DFT results

[r2SCAN+rVV10] K2BaSrCl6 [P2_1/c, #14]: electric field gradient Vzz at K = -1.30 ×10²¹ V/m², asymmetry parameter of the electric field gradient at K = 0.88, magnitude of CQ(K) = 1.89 MHz, maximum potassium nuclear quadrupole resonance (NQR) frequency = 1.06 MHz, electric field gradient Vzz at Ba = 2.23 ×10²¹ V/m², asymmetry parameter of the electric field gradient at Ba = 0.74
[r2SCAN+rVV10] Rb2LiPdBr6 [R-3m, #166]: electric field gradient Vzz at Li = 0.02 ×10²¹ V/m²
[r²SCAN] SrRh2GeAs [I4mm, #107]: electric field gradient Vzz at Ge = 8.03 ×10²¹ V/m², asymmetry parameter of the electric field gradient at Ge = 0.00, magnitude of CQ(Ge) = 38.0 MHz, maximum germanium nuclear quadrupole resonance (NQR) frequency = 6.34 MHz, electric field gradient Vzz at As = 5.41 ×10²¹ V/m², asymmetry parameter of the electric field gradient at As = 0.00
[r²SCAN] TiMoB4 [Immm]: electric field gradient Vzz at Ti = 2.00 ×10²¹ V/m², asymmetry parameter of the electric field gradient at Ti = 0.47, magnitude of CQ(Ti) = 12.0 MHz, maximum titanium nuclear quadrupole resonance (NQR) frequency = 2.51 MHz, electric field gradient Vzz at Mo = -4.27 ×10²¹ V/m², asymmetry parameter of the electric field gradient at Mo = 0.64
[r2SCAN+rVV10] RbSbP2S6 [P21]: electric field gradient Vzz at Rb = -1.58 ×10²¹ V/m², asymmetry parameter of the electric field gradient at Rb = 0.66, magnitude of CQ(Rb) = 5.10 MHz, maximum rubidium nuclear quadrupole resonance (NQR) frequency = 2.73 MHz, electric field gradient Vzz at Sb = -14.6 ×10²¹ V/m², asymmetry parameter of the electric field gradient at Sb = 0.16
[r2SCAN+rVV10] K2LiCaBr5 [Cmc2_1, #36]: electric field gradient Vzz at Li = 0.124 ×10²¹ V/m², asymmetry parameter of the electric field gradient at Li = 0.44, magnitude of CQ(Li) = 0.120 MHz, maximum lithium nuclear quadrupole resonance (NQR) frequency = 0.062 MHz, electric field gradient Vzz at Ca = -1.35 ×10²¹ V/m², asymmetry parameter of the electric field gradient at Ca = 0.81
[r2SCAN+rVV10] Cs3Nb2Cl9 [P6_3/mmc, #194]: electric field gradient Vzz at Nb = -9.51 ×10²¹ V/m², asymmetry parameter of the electric field gradient at Nb = 0.01, magnitude of CQ(Nb) = 73.6 MHz, maximum niobium nuclear quadrupole resonance (NQR) frequency = 12.3 MHz
[r2SCAN+U] LaW9O28 [P6mm, #183]: electric field gradient Vzz at La = -19.5 ×10²¹ V/m², asymmetry parameter of the electric field gradient at La = 0.00, magnitude of CQ(La) = 97.3 MHz, maximum lanthanum nuclear quadrupole resonance (NQR) frequency = 20.9 MHz
[r²SCAN] HoCo2Si2 [I4/mmm, #139]: electric field gradient Vzz at Co = -3.67 ×10²¹ V/m², asymmetry parameter of the electric field gradient at Co = 0.00, magnitude of CQ(Co) = 37.3 MHz, maximum cobalt nuclear quadrupole resonance (NQR) frequency = 8.00 MHz, electric field gradient Vzz at Si = 1.95 ×10²¹ V/m², asymmetry parameter of the electric field gradient at Si = 0.00
[r2SCAN+U] Ba4Nd2Cu2O9 [P-4n2, #118]: electric field gradient Vzz at Ba = -13.0 ×10²¹ V/m², asymmetry parameter of the electric field gradient at Ba = 0.79, magnitude of CQ(Ba) = 74.2 MHz, maximum barium nuclear quadrupole resonance (NQR) frequency = 40.8 MHz, electric field gradient Vzz at Cu = -7.63 ×10²¹ V/m², asymmetry parameter of the electric field gradient at Cu = 0.06
[r2SCAN+rVV10] BaSrNI [R-3m]: electric field gradient Vzz at Ba = -1.67 ×10²¹ V/m², asymmetry parameter of the electric field gradient at Ba = 0.00, magnitude of CQ(Ba) = 9.51 MHz, maximum barium nuclear quadrupole resonance (NQR) frequency = 4.75 MHz, electric field gradient Vzz at Sr = 4.44 ×10²¹ V/m², asymmetry parameter of the electric field gradient at Sr = 0.00
[r²SCAN] MgTi2NiIr2Al2 [P-4m2]: electric field gradient Vzz at Al = -0.107 ×10²¹ V/m², asymmetry parameter of the electric field gradient at Al = 0.65, magnitude of CQ(Al) = 0.379 MHz, maximum aluminum nuclear quadrupole resonance (NQR) frequency = 0.106 MHz
[r2SCAN+U+rVV10] CuMoTeO6 [P-421m]: electric field gradient Vzz at Cu = -25.5 ×10²¹ V/m², asymmetry parameter of the electric field gradient at Cu = 0.00, magnitude of CQ(Cu) = 136 MHz, maximum copper nuclear quadrupole resonance (NQR) frequency = 67.9 MHz, electric field gradient Vzz at Mo = -7.71 ×10²¹ V/m², asymmetry parameter of the electric field gradient at Mo = 0.97
[r2SCAN+rVV10] Ra4Fe2S4I5 [I4/m, #87]: electric field gradient Vzz at Ra = -8.22 ×10²¹ V/m², asymmetry parameter of the electric field gradient at Ra = 0.57, electric field gradient Vzz at Fe = 7.86 ×10²¹ V/m², asymmetry parameter of the electric field gradient at Fe = 0.42, electric field gradient Vzz at S = -4.71 ×10²¹ V/m², asymmetry parameter of the electric field gradient at S = 0.07
[r²SCAN] LaCoPdSi2 [I-4m2, #119]: electric field gradient Vzz at Si = 2.52 ×10²¹ V/m², asymmetry parameter of the electric field gradient at Si = 0.06
[r²SCAN] Ru2ZnSi [Cmcm, #63]: electric field gradient Vzz at Ru = -2.17 ×10²¹ V/m², asymmetry parameter of the electric field gradient at Ru = 0.44, magnitude of CQ(Ru) = 24.1 MHz, maximum ruthenium nuclear quadrupole resonance (NQR) frequency = 6.98 MHz, electric field gradient Vzz at Zn = -1.12 ×10²¹ V/m², asymmetry parameter of the electric field gradient at Zn = 0.25
[r²SCAN] MgRh4Zn2Ga [P4/mmm, #123]: electric field gradient Vzz at Mg = 0.03 ×10²¹ V/m², electric field gradient Vzz at Rh = 0.73 ×10²¹ V/m², asymmetry parameter of the electric field gradient at Rh = 0.89, electric field gradient Vzz at Ga = 0.37 ×10²¹ V/m², asymmetry parameter of the electric field gradient at Ga = 0.00, magnitude of CQ(Ga) = 1.54 MHz
[r²SCAN] Hf4FeRh3 [P4/mmm]: electric field gradient Vzz at Fe = 1.90 ×10²¹ V/m², asymmetry parameter of the electric field gradient at Fe = 0.00
[r²SCAN] Sr2Cu15Zn2 [R-3m, #166]: electric field gradient Vzz at Sr = 2.93 ×10²¹ V/m², asymmetry parameter of the electric field gradient at Sr = 0.00, magnitude of CQ(Sr) = 21.6 MHz, maximum strontium nuclear quadrupole resonance (NQR) frequency = 3.60 MHz, electric field gradient Vzz at Zn = 2.71 ×10²¹ V/m², asymmetry parameter of the electric field gradient at Zn = 0.00
[r²SCAN] Y6InP2Se3 [C2/m, #12]: electric field gradient Vzz at In = 13.8 ×10²¹ V/m², asymmetry parameter of the electric field gradient at In = 0.29, magnitude of CQ(In) = 258 MHz, maximum indium nuclear quadrupole resonance (NQR) frequency = 42.7 MHz, electric field gradient Vzz at P = 0.71 ×10²¹ V/m², asymmetry parameter of the electric field gradient at P = 0.05
[r²SCAN] CrMn6P4 [P-6m2]: electric field gradient Vzz at Cr = 1.62 ×10²¹ V/m², asymmetry parameter of the electric field gradient at Cr = 0.00, magnitude of CQ(Cr) = 5.87 MHz, maximum chromium nuclear quadrupole resonance (NQR) frequency = 2.94 MHz
[r²SCAN] TaNb2W [P4/mmm, #123]: electric field gradient Vzz at Ta = 2.65 ×10²¹ V/m², asymmetry parameter of the electric field gradient at Ta = 0.00, magnitude of CQ(Ta) = 203 MHz, maximum tantalum nuclear quadrupole resonance (NQR) frequency = 43.5 MHz, electric field gradient Vzz at Nb = 0.42 ×10²¹ V/m², asymmetry parameter of the electric field gradient at Nb = 0.00
[r²SCAN] Sc2Rh5B2As [P4/mbm, #127]: electric field gradient Vzz at Sc = 2.12 ×10²¹ V/m², asymmetry parameter of the electric field gradient at Sc = 0.96, magnitude of CQ(Sc) = 11.3 MHz, maximum scandium nuclear quadrupole resonance (NQR) frequency = 2.18 MHz, electric field gradient Vzz at B = -0.54 ×10²¹ V/m², asymmetry parameter of the electric field gradient at B = 0.30
[r²SCAN] Ca2Ni2Ge3 [Cmcm, #63]: electric field gradient Vzz at Ni = -2.52 ×10²¹ V/m², asymmetry parameter of the electric field gradient at Ni = 0.21, magnitude of CQ(Ni) = 9.86 MHz, maximum nickel nuclear quadrupole resonance (NQR) frequency = 4.97 MHz